Computed values

crystal & case & functional & remark & result \\
\hline
freestanding 1T-ZrSe2 monolayer with one Al adatom & - & HSE & a carrier spreads over the cell; such sites, shapes and spins missed their lab check & net magnetic moment from spin at q = 0 1 Bohr magnetons; distance from Al to the nearest Se atom, charge state q = 0 2.70 Å; Δz of Al above the outermost atomic plane (q = 0) 1.64 Å; Bader partial charge on the Al atom, cell charge 0 0.95 e \\
O vacancy near the o-Hf0.5Zr0.5O2(100)/a-SiO2 interface & 1.8 Å into the orthorhombic Hf0.5Zr0.5O2 layer from interface 2, coordinated by 1 Hf plus 2 Zr & HSE & one site in one model & spin-only total magnetic moment of the supercell, charge state +2 0.00 Bohr magnetons; d(Zr–Zr), shortest across the vacancy in the +2 charge state 3.66 Å \\
single Si vacancy in the near-interface region of HfO2 on (001)-oriented Si & 0.3 Å into the Si from interface 1, the upper (001) face of Si against HfO2, at a site bonded to 2 O + 2 Si & HSE & one site in one model & spin-only total magnetic moment of the supercell, charge state -3 1 Bohr magnetons; d(O–O), shortest across the vacancy in the -3 charge state 2.66 Å; largest Hirshfeld-projected spin on any one atom, an Si atom, charge state -3 0.29 Bohr magnetons \\
Sb on In's site beside a vacancy of Se in free-standing monolayer InSe & - & HSE & such sites, shapes and spins missed their lab check & net magnetic moment from spin at q = 0 0.0 Bohr magnetons; distance from Sb to the nearest Se atom, charge state q = 0 2.68 Å; Bader partial charge on the Sb atom, cell charge 0 -0.05 e; net magnetic moment from spin at q = -1 1 Bohr magnetons; distance from Sb to the nearest In atom, charge state q = -1 2.86 Å; Bader partial charge on the Sb atom, cell charge -1 -0.14 e \\